Calculated properties

1. α-Al2O3 (space group R-3c), Nb on Al's site, charge +1, spin 1/2, about C1 symmetry, nucleus: Nb with 6 O at 1.90 to 2.09 Å, part of the defect and with the most spin: DD-PBE0 on HSE06 geometries (remark: transition-metal guests' couplings missed their lab check; much of the isotropic part may be the PAW potential's error; the PAW potential put a test molecule's isotropic part far off; the orbital term is left out, and may be large) isotropic ⁹³Nb hyperfine coupling a -283 MHz
2. monoclinic ZrO2, Nb(Zr), charge -1, spin 1, about C1 symmetry, nucleus: Nb with 7 O at 2.11 to 2.28 Å, part of the defect and with the most spin: PBEsol on HSE06 geometries (remark: transition-metal guests' couplings missed their lab check; much of the isotropic part may be the PAW potential's error; the PAW potential put a test molecule's isotropic part far off; the orbital term is left out, and may be large) isotropic ⁹³Nb hyperfine coupling a -126 MHz